## C<sub>16</sub>H<sub>14</sub>IN<sub>3</sub>S<sub>2</sub> [P1], under an applied pressure of 6 GPa
B1WC results
calculated E<sub>g</sub> (direct): 3.438 eV

## Al<sub>3</sub>BP<sub>4</sub> [Amm2]
WC results
volume per atom: 18.4 Å³/atom

## Ta2MoO8 [Cmm2]
GLLB-SC results
remark: doubtful
m<sub>e</sub>*: 2.48 mₑ

## Al<sub>4</sub>C<sub>2</sub>SSe [I-4]
HSE06 hybrid DFT results
volume per atom: 15.8 Å³/atom

## BaAg<sub>2</sub>PbSSe<sub>3</sub> [Cm]
r2SCAN-L results
density of states N(E) averaged over approximately E<sub>F</sub> ± 0.2 eV: 0.583 states/eV per atom

## Ba3SrMg2Si4O14 [Cm], +1% uniaxial strain along [010]
HSE06 hybrid DFT results
volume per atom: 15.0 Å³/atom

## Cs<sub>3</sub>SO<sub>4</sub>F [P-43m]
SevenNet-l3i5 (machine-learned potential) results
formation energy per atom: -2.04 eV/atom

## SrVAsO<sub>6</sub> [P312]
HSE06 hybrid DFT results
formation energy per atom: -2.22 eV/atom